Compound; Space group; Functional; Result
trigonal MgFeTeO6; P312; r2SCAN+U and HSE06; static dielectric constant κ 12.6
monoclinic trilithium tantalate; P2/c; r²SCAN; "one-dimensional rms displacement of Li atoms at 0 K 0.088 Å; one-dimensional rms displacement of Ta atoms at 0 K 0.028 Å; one-dimensional rms displacement of O atoms at 0 K 0.054 Å"